Computed values

| crystal | space group | case | theory | ionization potential [eV] |
|---|---|---|---|---|
| trigonal MgBe2P2 (10-11) surface | #164 | 14.0 Å film | DFT-HSE06 | 4.52 |
| SrO4Cl2 | Ccce | sheet, 2 layers | HSEsol | 5.63 |
| tetragonal CdHgS2 (110) surface | #122 | 6.2 Å film | DFT-PBEsol | 5.70 |
| tetragonal VNbO4 (001) surface | #88 | 12.6 Å film | HISS | 7.09 |